DFT results

InAu3O6 [#2] by GGA-PBEsol (remark: doubtful: it relaxed to a cell whose proportions differ from the given one's by over 8%) → hole effective mass (harmonic mean over directions) 1.452 m_e, Hill-averaged shear modulus GH 30.42 GPa, Young's modulus (Voigt–Reuss–Hill average) 83.58 GPa, νH 0.374, longitudinal wave velocity of the polycrystalline aggregate 3.914 km s⁻¹
In2GaBNP3 [#1], -1% (010) biaxial strain by r²SCAN → hole effective mass (harmonic mean over directions) 0.185 m_e, E(ε) − E(0) 2.379 meV per atom, mean in-plane normal stress in the tension-positive convention -2.101 GPa
C14H16Cl2N2O6 [#2] by HSE06+D3(BJ) (remark: doubtful) → hole effective mass (harmonic mean over directions) 5.276 m_e
Na2ZnSnSe4 [I-42m] by WC → hole effective mass (harmonic mean over directions) 0.574 m_e